Calculated properties

| Crystal | Space group | Theory | Formation enthalpy [eV per atom] |
|---|---|---|---|
| C22H28N2O6 | P-1 | r2SCAN+rVV10 | -0.3 |
| C16H6Cl14Si2 | P-1 | r2SCAN+rVV10 | -0.4 |